LDA gives a (112̄0)-oriented surface of U₂AsN₂ (space group P3̄m1) (thickness t = 7.6 Å) a work function of 3.27 eV.

PET-OMAD-S (machine-learned potential) predicts that Bi₂TiZr₆ (space group P6̄2m) has an elastic stiffness constant C44 of 55.76 GPa and a polycrystalline Poisson's ratio ν (Hill average) of 0.322.

HSE06 gives Pt_Cu in InCuAgSc (space group F4̄3m) (site fraction 1/8) a density of electronic states g(E) within roughly 0.4 eV on either side of the Fermi level of 0.302 states/eV per atom.

HISS gives Sb_Ir in IrNb₃ (space group Pm3̄n) (site fraction 1/8) a density of electronic states g(E) within roughly 0.4 eV on either side of the Fermi level of 0.502 states/eV per atom.